{"formula": "monoclinic HfO2", "case": "native O interstitial adjacent to a native O interstitial (O_i–O_i), charge -1, spin 1/2, about C1 symmetry, nucleus: O with 1 O at 2.01 Å and 3 Hf at 2.08 to 2.25 Å, 2.01 Å from the atom with the most spin", "xc": "r2SCAN on HSE06 geometries", "remark": "this charge is never the stable one; in a test radical the isotropic part was over 25% off the all-electron value", "isotropic ¹⁷O hyperfine coupling a [MHz]": -71.5, "axial ¹⁷O hyperfine coupling b (A∥ = a + 2b) [MHz]": -67.9}
{"formula": "β-Ga2O3", "sg": "C2/m", "case": "Fe atom occupying a Ga lattice site (Fe_Ga), charge 0, spin 5/2, on the Ga site with 6 O at a mean 2.00 Å, about Cs symmetry, nucleus: O with 2 Ga at 1.83 to 1.95 Å and 1 Fe at 1.96 Å, 1.96 Å from the atom with the most spin, mean of 2 alike", "xc": "DD-PBE0 on HSE06 geometries", "isotropic ¹⁷O hyperfine coupling a [MHz]": -13.3, "axial ¹⁷O hyperfine coupling b (A∥ = a + 2b) [MHz]": -2.55, "quadrupole coupling eQVzz/h of ¹⁷O [MHz]": 4.38, "net spin on the atom (in its Voronoi cell) [electrons]": 0.134}
{"formula": "zincite (ZnO)", "case": "Ni atom occupying a Zn lattice site (Ni_Zn), charge +1, spin 3/2, about C3v symmetry, nucleus: O with 1 Ni at 1.87 Å and 3 Zn at 2.03 Å, 1.87 Å from the atom with the most spin, mean of 4 alike", "xc": "r2SCAN on HSE06 geometries", "remark": "in a test radical the isotropic part was over 25% off the all-electron value", "isotropic ¹⁷O hyperfine coupling a [MHz]": -21.7, "axial ¹⁷O hyperfine coupling b (A∥ = a + 2b) [MHz]": -7.06}
{"formula": "monoclinic ZrO2", "sg": "P21/c", "case": "Fe atom occupying a Zr lattice site (Fe_Zr), charge 0, spin 2, about C1 symmetry, nucleus: O with 1 Fe at 1.82 Å and 2 Zr at 2.15 to 2.20 Å, 1.82 Å from the atom with the most spin", "xc": "DD-PBE0 on HSE06 geometries", "remark": "the ground state is unsure", "isotropic ¹⁷O hyperfine coupling a [MHz]": -5.93, "axial ¹⁷O hyperfine coupling b (A∥ = a + 2b) [MHz]": 4.09, "quadrupole coupling eQVzz/h of ¹⁷O [MHz]": -5.58, "net spin on the atom (in its Voronoi cell) [electrons]": 0.082}
{"formula": "alpha-Al2O3", "sg": "R-3c", "case": "Ge on Al's site next to a vacancy of O, charge 0, spin 1/2, about C1 symmetry, nucleus: O with 3 Al at 1.84 to 1.97 Å and 1 Ge at 1.95 Å, 1.95 Å from the atom with the most spin", "xc": "DD-PBE0 on HSE06 geometries", "isotropic ¹⁷O hyperfine coupling a [MHz]": -57.4, "axial ¹⁷O hyperfine coupling b (A∥ = a + 2b) [MHz]": -7.96, "net spin on the atom (in its Voronoi cell) [electrons]": 0.046}
{"formula": "quartz (SiO2)", "sg": "P3221", "case": "Mg atom occupying a Si lattice site adjacent to an As atom occupying a Si lattice site (Mg_Si–As_Si), charge 0, spin 1/2, about C1 symmetry, nucleus: O with 2 Si at 1.61 to 1.63 Å, 5.03 Å from the atom with the most spin", "xc": "HSE06", "remark": "HSE06, which gave the structure, may spread the hole too far", "isotropic ¹⁷O hyperfine coupling a [MHz]": -4.02, "axial ¹⁷O hyperfine coupling b (A∥ = a + 2b) [MHz]": -4.35, "quadrupole coupling eQVzz/h of ¹⁷O [MHz]": -5.30, "field-gradient asymmetry η": 0.10, "net spin on the atom (in its Voronoi cell) [electrons]": 0.023, "net s spin on the atom (in its PAW sphere) [electrons]": 0.001}
{"formula": "ZnGaInO4", "sg": "P2/m", "case": "vacancy on the Ga sublattice (V_Ga), Ga and Zn ordered in rows, charge 0, spin 1/2, about C1 symmetry, nucleus: O with 1 Zn at 1.99 Å and 3 In at 2.15 to 2.18 Å, 2.8 Å from the atom with the most spin", "xc": "PBEsol on HSE06 geometries", "remark": "the state is in doubt", "isotropic ¹⁷O hyperfine coupling a [MHz]": 1.47, "axial ¹⁷O hyperfine coupling b (A∥ = a + 2b) [MHz]": -4.96, "quadrupole coupling eQVzz/h of ¹⁷O [MHz]": -1.02, "net spin on the atom (in its Voronoi cell) [electrons]": 0.029}
{"formula": "HfZrO4", "sg": "Pc", "case": "La on Hf's site, polar orthorhombic phase, Hf and Zr in alternate (001) planes, charge +2, spin 3/2, about C1 symmetry, nucleus: O with 2 Zr at 2.09 to 2.34 Å, 1 Hf at 2.20 Å and 1 O at 2.25 Å, 2.78 Å from the atom with the most spin", "xc": "HSE06", "remark": "a lower, rearranged state exists; the defect's images may have set the spin's place", "isotropic ¹⁷O hyperfine coupling a [MHz]": -18.1, "axial ¹⁷O hyperfine coupling b (A∥ = a + 2b) [MHz]": -27.5, "quadrupole coupling eQVzz/h of ¹⁷O [MHz]": -8.60, "field-gradient asymmetry η": 0.24, "net spin on the atom (in its Voronoi cell) [electrons]": 0.518, "net s spin on the atom (in its PAW sphere) [electrons]": 0.010}
{"formula": "Si2N2O", "sg": "Cmc21", "case": "vacancy on the Si sublattice adjacent to a vacancy on the N sublattice (V_Si–V_N), charge 0, spin 1/2, about C1 symmetry, nucleus: O with 2 Si at 1.63 Å, 2.62 Å from the atom with the most spin", "xc": "DD-PBE0 on HSE06 geometries", "isotropic ¹⁷O hyperfine coupling a [MHz]": -8.03, "axial ¹⁷O hyperfine coupling b (A∥ = a + 2b) [MHz]": -7.20, "quadrupole coupling eQVzz/h of ¹⁷O [MHz]": -5.31, "net spin on the atom (in its Voronoi cell) [electrons]": 0.037}
{"formula": "hexagonal GeO2", "case": "interstitial H (H_i), charge 0, spin 1/2, about C1 symmetry, nucleus: O with 2 Ge at 1.74 to 1.82 Å, 1.82 Å from the atom with the most spin", "xc": "DD-PBE0 on HSE06 geometries", "remark": "this charge is never the stable one", "isotropic ¹⁷O hyperfine coupling a [MHz]": -79.6, "axial ¹⁷O hyperfine coupling b (A∥ = a + 2b) [MHz]": -29.0, "net spin on the atom (in its Voronoi cell) [electrons]": 0.167}
{"formula": "4H-SiC", "case": "interstitial O adjacent to a P atom occupying a Si lattice site (O_i–P_Si), 4H polytype, charge 0, spin 1/2, on the hexagonal site of Si, about Cs symmetry, nucleus: O with 1 C at 1.41 Å and 1 P at 1.59 Å, part of the defect, 1.59 Å from the atom with the most spin", "xc": "r2SCAN on HSE06 geometries", "remark": "this charge is never the stable one; in a test radical the isotropic part was over 25% off the all-electron value", "isotropic ¹⁷O hyperfine coupling a [MHz]": -64.9, "axial ¹⁷O hyperfine coupling b (A∥ = a + 2b) [MHz]": -1.39}